Calculated properties

Task: estimate the DFT (PBEsol) result for monoclinic PdIn2 (C2/m) (in the AgIn2 lattice).
Answer: density of states within about 0.2 eV of the Fermi level 0.430 states/eV per atom and mean Fermi velocity 8.385 10⁵ m/s